[DFT-LDA] BeZn4S3Te2 (R3m, No. 160), (11-20) facet, film thickness 5.9 Å: ionization potential = 5.74 eV
[hybrid DFT (HSE06)] AgCu5P (P4/mmm, No. 123), Te-for-P substitution (TeP), sublattice concentration 1/4: density of states within about 0.4 eV of the Fermi level = 0.183 states/eV per atom
[r²SCAN+rVV10] Hf2CrN3 (I4/mmm, No. 139), (001) facet, film thickness 19.7 Å: work function = 2.26 eV
[DFT (PBEsol)] V7Ru (I4/mmm, No. 139), (100) facet, film thickness 6.3 Å: calculated band gap = 0.00 eV
[DFT-LDA] RhPd2Cu5 (I4/mmm), (100) surface, 5.7 Å film: work function = 5.23 eV
[hybrid DFT (HSE06)] Sc3Sb2Te (C2/m, No. 12), (100) facet, film thickness 14.5 Å: work function = 3.43 eV
[MACE-MPA-0 (machine-learned potential)] Co2Pt2NiAl (C2/m): shear modulus (Hill average) = 79.49 GPa, Young's modulus (Hill average) = 211.6 GPa, Poisson's ratio (Hill average) = 0.331, longitudinal speed of sound in a polycrystal = 5.011 km/s, transverse speed of sound in a polycrystal = 2.519 km/s, elastic Debye temperature = 356.6 K
[hybrid DFT (HSE06)] GaIn4BP6 (Cm, No. 8): volume = 22.0 Å³ per atom